HSE06 on HSE06+D3(BJ) geometries predicts that an added Cl atom (bonded to 2 Hf at 2.47 to 2.64 Å with an angle of 92°; 0.9 Å into the amorphous HfO2 from the interface) at an O dangling bond (backed by two Hf) with Cl in place of the O (charge 0; 0.9 Å into the amorphous HfO2 from the interface) in a stack of single-layer WSe2 with an amorphous HfO2 overlayer (remark: one small model of the interface) has a net charge on Cl from ground-state IAO population analysis of -0.31 e.